When a (100) surface slab of intermetallic CaAu$_{2}$GaAl (thickness ≈ 8 Å, In substituted for the outermost Al) is calculated with PBEsol, the mean density of states in a window of roughly ±0.2 eV centred on E$_{F}$ is 0.543 states/eV per atom.